amorphous InGaZnO4 (cooled at 3 K/ps), O atom (bonded to 1 In, 1 Ga and 2 Zn; 2.88 Å from the defect) at an O vacancy (charge +2; the missing O was bonded to 1 In, 2 Ga and 1 Zn; nearest metals In at 2.2 Å, Zn at 2.4 Å, Ga at 2.5 Å, Ga at 2.8 Å and In at 3.1 Å)
functional: r²SCAN
remark: not checked against measurements; a learned potential made the glass; without the cell's charged background, about 0.2 eV higher per unit of positive charge; with the core hole its sign may differ
initial-state O 1s core-level shift (CLS) from the mean O binding energy in the defect-free film: 0.73 eV
initial-state chemical shift of the O 1s XPS binding energy from the same atom's defect-free value: 0.28 eV